According to r2SCAN+D3(BJ)-ATM, AlInTe3 (Cmc21) has an E_f of -0.45 eV per atom.
According to HSE06, a (101)-oriented film of WGe2 (≈12 Å thick, Ge → Si substitution at the outermost Ge sites) has an electronic DOS in a window of about ±0.2 eV centered on the Fermi energy of 0.341 states/eV per atom.
According to BEEF-vdW, a V_I^× center (site 2 of 2) in GaI2 (C2) (I-rich environment, 48 atoms per supercell) (remark: doubtful: it includes the strain energy of another functional's geometry) has a defect formation enthalpy ΔH_f of 1.96 eV.
According to vdW-DF2, Au3La3As2PH3 (R3) has an E_f of -0.74 eV per atom.